Simulation summary

| compound | symmetry | theory | energy of formation [eV/atom] |
|---|---|---|---|
| TaPt3 | P21/m | GGA-PBE | -0.72 |